DFT results

At the r2SCAN level, Pt4Ca2Ge3 in Cmce, orthorhombic shows a total DOS at the Fermi energy calculated with SOC of 0.43 per eV per atom. At the r2SCAN+rVV10 level, AuCeTlSe3 in Cmcm, orthorhombic shows a Tl 6s PDOS per atom integrated over occupied states of 1.9, an occupied Tl 6s band center relative to the valence band maximum of -4.55 eV, a Tl 6p PDOS per atom integrated over occupied states of 1.0, a Ce 5d PDOS per atom integrated over occupied states of 2.2, a Ce 4f PDOS per atom integrated over occupied states of 1.1 and an occupied Ce 4f band center relative to the valence band maximum of -0.90 eV. At the r2SCAN level, Y9Mg3C2 in P-3m1 shows a number of electrons outside the atoms per formula unit of 0.65. At the r2SCAN level, AlGa2Pt2 in P-3m1, trigonal shows an ωp of 5.59 eV, a root-mean-square Fermi velocity of 10.5 ×10⁵ m/s, a ρ·λ of 16.6 ×10⁻¹⁶ Ω m², a smallest principal plasma frequency of 4.72 eV, a ħω_p (max) of 5.98 eV and a resistivity scaling figure of merit ρλ for the best axis of 14.5 ×10⁻¹⁶ Ω m². At the HSE06 level, Sr3YMn2O8 in Amm2 shows a largest magnitude of the magnetisation integrated over one Mn-centred atomic sphere of 3.08 μB. According to r2SCAN, Sr2PtH6 in Cmce has a volume per atom of 12.1 Å³ per atom. At the r2SCAN level, Mg2CuLaSe4 in Cmcm, orthorhombic shows an E(VB) − E(VB−1) of 0.00 eV. At the r2SCAN+rVV10 shifted to the HSE06 gap level, Ba3GaSe4Cl in Pnma shows an optical absorption edge at 1 μm⁻¹ (direct transitions only) of 3.82 eV, a calculated absorption onset relative to the band gap of 0.12 eV, an optical absorption edge at 10 μm⁻¹ (direct transitions only) of 4.18 eV, a direct-transition absorption coefficient α(589 nm) of 0.00 per μm and a theoretical maximum power conversion efficiency of a 0.5 μm thick solar cell from direct absorption of 0.3 %.